Simulation summary

At the HSE06 level, Ba4Ac2GeTe5 [P-3m1] shows a calculated band-gap energy of 0.68 eV.
At the r2SCAN level, Sc2Rh5SiB2 [P4/mbm] shows a magnetic moment of 0.00 μB/atom.